Computed values

c-boron nitride, point defect Niᵢ, +2 charge state with 2 unpaired e⁻ | GGA-PBEsol (remark: rough, as a distortion around the defect is nearly unstable) | on-site force constant of Ni (in any direction) 40.8 eV/Å²